DFT results

DFT-r2SCAN run on CoNiGeSi (Pmc2₁, no. 26), in the PdNiGeSi lattice finished: electronic density of states near the Fermi level (within about 0.2 eV) = 0.358 states/eV per atom
DFT-HSE06 run on Ir-Ag compound Ir₂Ag₅ (C2/m, no. 12) finished: electronic density of states near the Fermi level (within about 0.2 eV) = 0.433 states/eV per atom
LDA (VWN) run on Y3B2 (R-3m) finished: electronic density of states near the Fermi level (within about 0.2 eV) = 1.094 states/eV per atom
LAK run on Ru2CuAl (Pmmm), on the lattice of Pt2CuAl finished: electronic density of states near the Fermi level (within about 0.2 eV) = 1.400 states/eV per atom, average Fermi velocity = 3.006 10⁵ m/s
DFT-PBEsol run on Zr-Zn compound Zr₃Zn (Pmmm, no. 47) finished: electronic density of states near the Fermi level (within about 0.2 eV) = 0.950 states/eV per atom, Hill-averaged shear modulus GH = 41.76 GPa, E_VRH = 110.1 GPa, intraband plasma frequency ωp (isotropic average) = 4.249 eV, direction-averaged resistivity scaling figure of merit (ρ0λ) = 11.26 10⁻¹⁶ Ω m², VRH Poisson's ratio = 0.318
DFT (LDA) run on Mg-Pt-Ag compound Mg₂PtAg (P4/mmm, no. 123) finished: electronic density of states near the Fermi level (within about 0.2 eV) = 0.317 states/eV per atom, average Fermi velocity = 8.321 10⁵ m/s
DFT-PBEsol run on Mg-Cu-Ga compound Mg₆CuGa (I4/mmm, no. 139) finished: electronic density of states near the Fermi level (within about 0.2 eV) = 0.349 states/eV per atom
mBEEF run on ZrIrPdAl (F-43m) finished: electronic density of states near the Fermi level (within about 0.2 eV) = 0.512 states/eV per atom, average Fermi velocity = 4.912 10⁵ m/s
DFT-PBEsol run on Sc2PSe (P4/mmm) finished: electronic density of states near the Fermi level (within about 0.2 eV) = 0.369 states/eV per atom, average Fermi velocity = 6.600 10⁵ m/s, Hill-averaged shear modulus GH = 64.17 GPa, E_VRH = 158.5 GPa, elastic stiffness constant C11 = 179.1 GPa, elastic stiffness constant C12 = 90.16 GPa
DFT-PBEsol run on Ir-Pt compound IrPt (R-3m, no. 166), in the IrRh lattice finished: electronic density of states near the Fermi level (within about 0.2 eV) = 1.250 states/eV per atom, average Fermi velocity = 5.137 10⁵ m/s
DFT-r2SCAN run on La-Au-Ga compound LaAuGa₂ (R-3m, no. 166), under biaxial strain of +3% in the (0001) plane, other dimensions fixed finished: electronic density of states near the Fermi level (within about 0.2 eV) = 0.416 states/eV per atom, average Fermi velocity = 6.164 10⁵ m/s, energy difference ΔE with respect to the unstrained lattice = 25.79 meV per atom, half-trace of the in-plane stress tensor (compression negative) = 5.818 GPa
DFT-PBEsol run on anti-ThCr2Si2-type Gd₂BiO₂, under biaxial strain of +1% in the (001) plane finished: electronic density of states near the Fermi level (within about 0.2 eV) = 0.142 states/eV per atom, spin polarisation in the vicinity of the Fermi level = -10.13 %, maximum site-projected spin moment = 6.833 μB, energy difference ΔE with respect to the unstrained lattice = 2.131 meV per atom, half-trace of the in-plane stress tensor (compression negative) = 1.661 GPa
N12 run on Ru-Ga compound Ru₅Ga (Cmmm, no. 65) finished: electronic density of states near the Fermi level (within about 0.2 eV) = 1.266 states/eV per atom
DFT-PBEsol run on lead telluride (PbTe₃) (P4/mmm, no. 123) (remark: doubtful) finished: electronic density of states near the Fermi level (within about 0.2 eV) = 0.451 states/eV per atom, average Fermi velocity = 10.12 10⁵ m/s
mBEEF run on nickel platinum hydride (NiPtH₆) (R-3, no. 148) finished: electronic density of states near the Fermi level (within about 0.2 eV) = 0.150 states/eV per atom
DFT (LDA) run on Mn-Co-Ga compound Mn₂CoGa (F-43m, no. 216), under biaxial strain of +3.6% in the (001) plane (remark: doubtful) finished: electronic density of states near the Fermi level (within about 0.2 eV) = 0.364 states/eV per atom, average Fermi velocity = 1.611 10⁵ m/s, spin polarisation in the vicinity of the Fermi level = 58.73 %, maximum site-projected spin moment = 2.305 μB, energy difference ΔE with respect to the unstrained lattice = 23.80 meV per atom, half-trace of the in-plane stress tensor (compression negative) = 9.897 GPa
DFT-PBEsol run on zinc chromium oxide (ZnCrO₃) (R-3, no. 148) finished: electronic density of states near the Fermi level (within about 0.2 eV) = 0.595 states/eV per atom, spin polarisation in the vicinity of the Fermi level = 100 %, Hill-averaged shear modulus GH = 34.68 GPa, E_VRH = 98.04 GPa, elastic stiffness constant C11 = 313.6 GPa, elastic stiffness constant C12 = 166.7 GPa
LDA+SOC run on magnesium cobalt oxide (MgCoO₂) (P4/mmm, no. 123) (remark: not the ground state) finished: electronic density of states near the Fermi level (within about 0.2 eV) = 1.097 states/eV per atom, maximum site-projected spin moment = 1.966 μB, maximum absolute local orbital moment = 0.156 μB
HSE06+D3(BJ) run on Ca2IrNi (R3m) finished: electronic density of states near the Fermi level (within about 0.2 eV) = 0.511 states/eV per atom, spin polarisation in the vicinity of the Fermi level = -25.74 %, maximum site-projected spin moment = 0.136 μB
PBEsol+U run on magnesium iron fluoride (MgFeF₆) (R-3, no. 148), under biaxial strain of +2.4% in the (0001) plane finished: electronic density of states near the Fermi level (within about 0.2 eV) = 0.595 states/eV per atom, spin polarisation in the vicinity of the Fermi level = 100 %, maximum site-projected spin moment = 3.822 μB
DFT-r2SCAN run on Ti₂ZnN MAX phase, +2.4% [1-100] uniaxial strain, lateral dimensions fixed finished: electronic density of states near the Fermi level (within about 0.2 eV) = 0.460 states/eV per atom, energy difference ΔE with respect to the unstrained lattice = 6.986 meV per atom, applied uniaxial stress (σ > 0 for tension) = 7.212 GPa
HSE12s run on RuRh2Zn (P4/mmm) finished: electronic density of states near the Fermi level (within about 0.2 eV) = 0.473 states/eV per atom, average Fermi velocity = 5.795 10⁵ m/s
DFT-HSE06 run on zinc yttrium carbide (ZnY₃C) (Pm-3m, no. 221) finished: electronic density of states near the Fermi level (within about 0.2 eV) = 1.096 states/eV per atom
DFT-r2SCAN run on magnesium mercury sulfide (MgHg₂S₃) (Immm, no. 71) finished: electronic density of states near the Fermi level (within about 0.2 eV) = 0.231 states/eV per atom